Simulation summary

Q: What does SevenNet-0 (machine-learned potential) give for In4GaTe5 in R-3m?
A: The bulk modulus B is 32 GPa.